Calculated properties

According to ωB97M-V/SMD//B3LYP-D4 with no outer waters, the aqueous conversion of [Fe(C4H14N3)(OH)(H2O)3]³⁺ (octahedral, sextet, ligand bound by 2 amine N, protonated at amine N) to [Fe(C4H15N3)(OH)2(H2O)3]³⁺ (octahedral, sextet, ligand bound by 1 amine N, protonated at amine N ×2) (balanced by liquid water; ligand, in any protonation state: diethylenetriamine) (remark: not checked against measurements) has a standard Gibbs energy change at 25 °C of -5.7 kJ/mol.
At the transition-state theory on PBE0-D3(BJ) on r2SCAN+rVV10 geometries level, one H2 molecule in La₂Si₂O₇ glass (remark: not checked against measurements; a learned potential made the glass; uncertain by an order of magnitude or more; a real film may be far more permeable; in some cells a lower path may be missing, or the barrier is only a lower bound for its path, or a structure isn't fully relaxed, or the top is approximate, as no saddle converged) shows a log10 of the permeability in mol/(m s Pa) (dilute gas, 25 °C, median over 5 cells) of -30.1, a log10 of the permeability in mol/(m s Pa) (dilute gas, 200 °C, median over 5 cells) of -24.0, a log10 of the permeability in mol/(m s Pa) (dilute gas, 400 °C, median over 5 cells) of -20.9 and a log10 of the permeability in mol/(m s Pa) (dilute gas, 900 °C, median over 5 cells) of -17.8.
According to LAK on r2SCAN geometries, an O atom (bonded to 1 In and 2 Ga at 1.88 to 2.26 Å) (the higher in coupling of 2 such) in amorphous In-Ga oxide (In:Ga = 1:1) (defect-free, quenched sample 5) (remark: such values missed their lab check; a learned potential made the glass) has a quadrupole coupling C_Q of ¹⁷O of 4.82 MHz.
According to RPBE on r2SCAN geometries, Bi substituting for N in tantalum heminitride (Ta₂N) (P3̄1m) (most favorable crystallographically distinct site, rich conditions limited only by the pure elements or spontaneous vacancies, no other intermetallics or compounds included) (remark: not checked against measurements) has a solution energy (Ta-rich, Bi from bulk Bi) of 8.96 eV and a solution energy (N-rich, Bi from bulk Bi) of 11.31 eV.
At the harmonic transition-state theory on rev-vdW-DF2 level, H transfer from adsorbed SiH₃CH₂CHCH₂ to the Ni/Si-terminated NiSi(010) surface (unit cell with b < a < c) to give SiH₂CH₂CHCH₂* and H* (remark: this method missed its lab check on barriers) shows a log10 of the forward rate constant in s⁻¹ (200 °C) of 12.2, a log10 of the forward rate constant in s⁻¹ (300 °C) of 12.4, a log10 of the forward rate constant in s⁻¹ (400 °C) of 12.5, a log10 of the backward rate constant in s⁻¹ (300 °C, per site at unit coverages) of 9.6 and a log10 of the reaction probability per collision from the gas (300 °C) of 0.0.
At the HSE06 ΔSCF on r2SCAN geometries level, an O atom (neighbours Ga at 1.92 Å (which has 4 O), Ga at 2.00 Å (4 O), Zn at 2.06 Å (4 O), Zn at 2.26 Å (4 O); 2.39 Å from the defect) at an O vacancy (charge +2; the missing O was bonded to 1 Ga and 3 Zn; nearest metals Ga at 2.0 Å, Zn at 2.1 Å, Zn at 2.7 Å, Zn at 2.8 Å and Ga at 3.4 Å) in amorphous 1:3:6 indium-gallium-zinc oxide (remark: not checked against measurements; a learned potential made the glass; without the cell's charged background, about 0.2 eV higher per unit of positive charge) shows a core-level O 1s binding-energy shift (relative to its element's mean in the defect-free film) of 1.20 eV.
According to hybrid DFT (HSE06), C substituting for O complexed with Ca substituting for Ga in β-gallium sesquioxide (charge 0, spin 1/2, on the O site with 3 Ga at a mean 1.91 Å and the Ga site with 6 O at a mean 2.00 Å, about C1 symmetry, nucleus: Ga with 5 O at 1.99 to 2.08 Å and 1 C at 2.06 Å, 2.06 Å from the atom with the most spin) (remark: the isotropic part lacks core polarization) has an isotropic ⁶⁹Ga hyperfine coupling a of -53.4 MHz and an axial ⁶⁹Ga hyperfine coupling b (A∥ = a + 2b) of 5.95 MHz.
According to HSE06 on r2SCAN geometries (VASP), Ag solute atom at an Cd lattice site near the I2 SF on (0001) of cadmium(II) selenide (CdSe) (P6₃mc) (net charge -1, measured from its energy in the bulk on whichever side of the polar fault is lower in energy) (remark: not checked against measurements; uncertain by about 0.01 eV from the potential step across the fault) has a site energy (0.4 Å from the fault's middle towards the cation face, in cubic stacking) of 0.013 eV, a site energy (3.1 Å from the fault's middle towards the anion face, in cubic stacking) of 0.046 eV and a site energy (4.0 Å from the fault's middle towards the cation face, in hexagonal stacking) of -0.003 eV.
According to transition-state theory on HSE06-D3(BJ)//r2SCAN+rVV10 with a CCSD(T) cluster correction, the etch step (*CH2)SiF3 + H2O(g) → *CH3 + SiF3(OH)(g) (H2O breaking the last Si-C back bond) on (101) surface of α-cristobalite SiO₂ with a single-silanol density of 4.9 nm⁻² (simulation box with 1.63 nm² in-plane area) (remark: r2SCAN+rVV10 missed its lab check on barriers) has a log10 of the rate of crossing the barrier in s⁻¹ (from the gas at 1 Torr, per free site, 25 °C) of -26.6, a log10 of the rate of crossing the barrier in s⁻¹ (from the gas at 1 Torr, per free site, 250 °C) of -14.6, a log10 of the rate of crossing the barrier in s⁻¹ (from the gas at 1 Torr, per free site, 600 °C) of -8.1, a log10 of the rate constant of crossing the barrier in s⁻¹ (from the adsorbed state, 25 °C) of -24.9, a log10 of the rate constant of crossing the barrier in s⁻¹ (from the adsorbed state, 250 °C) of -9.5 and a log10 of the rate constant of crossing the barrier in s⁻¹ (from the adsorbed state, 600 °C) of -1.3.
At the HSE06 on r2SCAN geometries level, an O atom (bonded to 2 In, 1 Ga and 1 Zn; to 2 In and 1 Ga without the defect; 2.63 Å from the defect) at interstitial H (charge -1; as a hydroxyl; nearest metals Ga at 2.4 Å, Zn at 2.5 Å, Ga at 2.8 Å, In at 2.8 Å and Zn at 3.0 Å) in amorphous In-Ga-Zn oxide (In:Ga:Zn = 1:4:1) (remark: such values missed their lab check; a learned potential made the glass; metals trap two of the electrons, and in HSE06 such forms are almost never as stable as charge +1) shows a quadrupole coupling C_Q of ¹⁷O of 4.55 MHz.
According to DFT (r2SCAN), Nb substituting for Zr complexed with F in an interstitial position in monoclinic zirconium(IV) oxide (in the q = 0 charge state) (remark: such values missed their lab check) has an initial-state O 1s binding-energy shift from the perfect crystal (one atom 0.3 Å from the defect's centre) of 0.26 eV, an initial-state O 1s binding-energy shift from the perfect crystal (one atom 2.5 Å from the defect's centre, the lower in value of 2 sorts there) of -0.28 eV, an initial-state O 1s binding-energy shift from the perfect crystal (mean over 2 atoms 2.5 Å from the defect's centre, the higher in value of 2 sorts there) of 0.16 eV, an initial-state O 1s binding-energy shift from the perfect crystal (mean over 2 atoms 2.9 Å from the defect's centre) of -0.06 eV, an initial-state O 1s binding-energy shift from the perfect crystal (one atom 3.1 Å from the defect's centre) of 0.68 eV and an initial-state O 1s binding-energy shift from the perfect crystal (one atom 3.3 Å from the defect's centre) of -0.12 eV.
At the harmonic transition-state theory on RPBE//rev-vdW-DF2 level, the reaction Ir(acac)3* → Ir(CH3C(O)CC(CH3)O)(acac)2* + H* on Ir(111) precovered with 3.7 CH3 per nm² (1.61 nm² cell, acac: acetylacetonate) (remark: may be too fast, as any rise to the separated fragments isn't counted; the reactant is unbound in this method, so this means little) shows a log10 of the forward rate constant in s⁻¹ (200 °C) of 8.8, a log10 of the forward rate constant in s⁻¹ (300 °C) of 9.6 and a log10 of the forward rate constant in s⁻¹ (400 °C) of 10.2.
At the DFT (r2SCAN) level, In grain-boundary diffusion in the Σ = 11 (113)[11̄0] symmetric tilt GB of FCC Rh (remark: this method missed its lab check) shows a segregation energy from its most stable site in bulk Rh (negative if bound) of -0.35 eV.
According to hybrid DFT (HSE06), Sc on Si's site next to interstitial C in 4H-SiC (P63mc) (4H polytype, charge -2, spin 1/2, on the quasi-cubic site of Si, about Cs symmetry, nucleus: C with 4 Si at 1.85 to 1.90 Å, 2.89 Å from the atom with the most spin, mean of 2 alike) has an isotropic ¹³C hyperfine coupling a of 9.96 MHz, an axial ¹³C hyperfine coupling b (A∥ = a + 2b) of 1.17 MHz, a net spin on the atom (in its Voronoi cell) of 0.011 electrons, a net s spin on the atom (in its PAW sphere) of 0.002 electrons and a net p spin on the atom (in its PAW sphere) of 0.005 electrons.
According to hybrid DFT (HSE06), P21/c Hf₀.₇₅Zr₀.₂₅O₂ with 3.12% of the cations replaced by Ca, charge-balanced by O vacancies at 1.56% site concentration (fully relaxed Hf₂₃Zr₈CaO₆₃ supercell, one special quasi-random structure) (remark: not checked against measurements) has a shortest edge of the pseudocubic cell of 5.143 Å, a middle edge of the pseudocubic cell of 5.186 Å and a longest edge of the pseudocubic cell of 5.315 Å.
According to DFT (r2SCAN), an O atom (bonded to 2 In and 1 Zn; 2.72 Å from the defect) at an O vacancy holding one H (charge +1; as H on metal; the missing O was bonded to 2 In and 2 Zn; nearest metals Zn at 1.7 Å, In at 2.0 Å, In at 2.6 Å, Zn at 2.8 Å and Zn at 3.0 Å) in amorphous 5:1:6 indium-gallium-zinc oxide (remark: such values missed their lab check; a learned potential made the glass) has a quadrupole coupling C_Q of ¹⁷O of 4.36 MHz and a field-gradient asymmetry η of 0.38.
At the HSE06 band edges on the r2SCAN+rVV10 line-up level, a shorted capacitor of monoclinic (P21/c) ZrO2 (001) between Pt(110) electrodes (8 cation planes thick, clamped to the polar phase's lattice, twofold axis a along the polar phase's long axis, fcc Pt strained to fit the film, abrupt single-domain model) (remark: this method missed its lab check; the electrode is strained by up to 5.3%; an electrode reconstructed) shows an electron barrier (mean of both interfaces) of 2.12 eV and a hole barrier (mean of both interfaces) of 3.17 eV.
According to DFT (r2SCAN), vacancy-mediated Sn diffusion in niobium trialuminide (NbAl₃) (I4/mmm) (substituting for Al, as a complex with a vacant Al site) has a Bader charge of Sn (in the lowest state) of -1.15 e, a magnetic moment of Sn (in the lowest state) of 0 μB, a relaxation volume (in the lowest state) of 3.4 Å³, a shortest Sn-Al distance (in the lowest state) of 2.74 Å and a shortest Sn-Nb distance (in the lowest state) of 2.86 Å.
At the hybrid DFT (HSE06) level, Sn substituting for Zn in cubic zinc monosulfide shows a zero phonon line (electron capture at charge +2) of 1.77 eV, a relaxation energy (electron capture at charge +2) of 0.67 eV, a mean phonon energy (electron capture at charge +2) of 40 meV, a lower bound on the Huang Rhys factor (electron capture at charge +2) of 16.7, a classical barrier to nonradiative capture (electron capture at charge +2) of 0.44 eV and an emission peak if radiative (electron capture at charge +2) of 1.09 eV.
At the HSE06 on r2SCAN geometries level, an O atom (bonded to 3 Ga; 3.51 Å from the defect) at interstitial H (charge +1; as a hydroxyl; nearest metals Ga at 2.4 Å, Zn at 2.5 Å, Zn at 2.5 Å, Ga at 2.6 Å and Ga at 2.8 Å) in amorphous Ga-Zn-O with Ga:Zn = 5:1 (remark: such values missed their lab check; a learned potential made the glass) shows a quadrupole coupling C_Q of ¹⁷O of 4.52 MHz.
At the r2SCAN ΔSCF level, a Ga atom (with a share of the trapped electrons; neighbours O at 1.85, 1.85 and 1.94 Å; nearest metal Ga at 2.46 Å; 1.43 Å from the defect) at an O vacancy with one H 2.2 Å away (charge -1; as H on metal; the missing O was bonded to 2 Ga and 2 Zn; the metals nearest to the vacant site are Ga at 1.4 Å, Ga at 1.6 Å, Zn at 2.1 Å, Zn at 2.6 Å and Zn at 2.7 Å) in amorphous Ga-Zn-O with Ga:Zn = 1:1 (remark: not checked against measurements; a learned potential made the glass; metals trap two of the electrons; without the cell's charged background, about 0.2 eV higher per unit of positive charge) shows a core-level Ga 2p binding-energy shift (relative to its element's mean in the defect-free film) of -0.47 eV.
According to hybrid DFT (HSE06), substitutional Ir in carbon (C) (Fd3̄m) (in the q = -1 charge state) (remark: from a small supercell, whose images affect the defect strongly; the force constants are rough) has a stretching force constant between Ir and C (the nearest C) of 38.7 eV/Å² and a stretching force constant between Ir and C (the 2nd to 4th nearest C) of 33.5 eV/Å².
At the rev-vdW-DF2 level, a 3-atom Sb cluster on bare Si(100), with buckled dimers (p(2×2)) (lowest form found, unreacted with the surface) (remark: the same calculation in r2SCAN+rVV10 missed its lab check; the intact adatom is only metastable) shows a binding energy per atom against isolated adatoms (positive if bound) of 0.39 eV and an energy to detach one atom as an isolated adatom of -0.36 eV.
According to harmonic transition-state theory on rev-vdW-DF2, the reaction ZrBr₄* → ZrBr₃* + Br* on Al-terminated D023-ZrAl₃(110) (remark: this method missed its lab check on barriers) has a log10 of the forward rate constant in s⁻¹ (200 °C) of 4.7, a log10 of the forward rate constant in s⁻¹ (300 °C) of 6.1, a log10 of the forward rate constant in s⁻¹ (400 °C) of 7.2, a log10 of the backward rate constant in s⁻¹ (300 °C, per site at unit coverages) of 8.3 and a log10 of the reaction probability per collision from the gas (300 °C) of 0.0.
According to DFT (r2SCAN), a recoiling N atom in BN (hexagonal BN structure, bonded to 3 B, 192-atom cell at 0 K, at r2SCAN+rVV10's lattice, kicked about 3° off [-1010], 3° from pointing at a bonded neighbour, on a line that passes 0.1 Å from the B atom 1.4 Å ahead, one trajectory after a recoil of 88.7 eV) (remark: not checked against measurements) has a potential energy over the perfect crystal's (at the trajectory's highest frame) of 59.92 eV.
At the DFT (PBEsol) level, Sb_3 cluster on the clean GaAs(110) surface (lowest-energy structure found, unreacted with the surface) (remark: the same calculation in r2SCAN+rVV10 missed its lab check) shows a binding energy per atom against isolated adatoms (positive if bound) of 0.55 eV, an energy to detach one atom as an isolated adatom of 0.79 eV and a binding energy per atom against free atoms (positive if bound) of 2.78 eV.
At the DFT (PBEsol) level, the band of the O-H stretch of hydrogen-bonded OH bonded to three Al (the 3rd highest in wavenumber of 3 such; one mode per cell) at the reacting site after the step O-H* + SiMe3(NMe2) → O-SiMe3* + HNMe2 on OH-terminated α-Al₂O₃(11̄02) with 4.1 terminal OH nm⁻² and 4.1 bridging OH nm⁻² (computational cell 1.2 nm² in area) (remark: such values missed their lab check in r2SCAN+rVV10; the product may have lower forms) shows a harmonic wavenumber of 2294 cm-1.
According to rev-vdW-DF2//r2SCAN+rVV10, the reaction Sc(dmae)* + 2 F* → Sc vacancy + ScF2(dmae)(g) (dmae = 2-dimethylaminoethoxide) at a top Sc atom (originally bonded to 5 F) on 5-coordinated surface site of ScF₃ (100) (periodic surface cell, 1.62 nm² in area) (remark: not checked against measurements; includes a rearrangement of the surface; the vacancy's form may be peculiar to r2SCAN+rVV10) has a desorption energy of the etch product of 5.23 eV.
At the harmonic transition-state theory on optB88-vdW//rev-vdW-DF2 level, cleavage of AlH(CH₃)₂* into Al(CH₃)₂* + H* on an Al₃Ta(110) slab terminated by Al and pre-covered by 8.6 CH₃O per nm² (slab area 1.4 × 10⁻¹⁴ cm² per cell) (remark: the same calculation in rev-vdW-DF2 missed its lab check on clean surfaces' barriers; the layer has a lower arrangement that the search missed; the surface itself rearranges; the layer rearranges into a higher form than its reference, and a lower one may exist; the barrier may be too low, as DFT didn't follow the whole path; any barrier to entering the layer is left out) shows a log10 of the reaction probability per collision from the gas (300 °C, if the layer doesn't block it) of -4.4.
At the r2SCAN+rVV10 level, a bilayer of GaSe-type Ga2SSe (S-Ga-Ga-Se from the bottom) on PtSe2 with its upper layer shifted 7/12 of the cell's long diagonal from AbC CbbC stacking (labels start at the bottom plane, anions in upper case, common lattice imposed by strain, AbC AccA falls at 1/3) (remark: not checked against measurements) shows an energy relative to AbC AccA stacking of 6.41 meV per unit cell, an interlayer spacing between the facing atomic planes of 3.206 Å and an electrostatic potential step (vacuum above minus below) of 294.2 mV.
According to r2SCAN+rVV10//rev-vdW-DF2, crystalline Fe(C₆H₄NS)(C₅H₅) (molecular crystal in the Pnma structure, primitive cell containing 4 formula units) (remark: the same calculation in rev-vdW-DF2 missed its lab check on differences between like compounds; melting and decomposition are ignored) has a log10 of the vapor pressure in Pa (25 °C) of -2.8, a log10 of the vapor pressure in Pa (75 °C) of -0.1, a log10 of the vapor pressure in Pa (125 °C) of 1.9, a log10 of the vapor pressure in Pa (175 °C) of 3.4 and a sublimation temperature at a vapor pressure of 1 Torr of 405 K.
According to optB88-vdW//rev-vdW-DF2, the dissociation of SiI₂OCH₃* into SiIOCH₃* and I* on the Si-terminated HfSi(210) surface (lattice parameters b < c < a) (remark: the same calculation in rev-vdW-DF2 missed its lab check) has an activation barrier from the adsorbed reactant of 0.09 eV.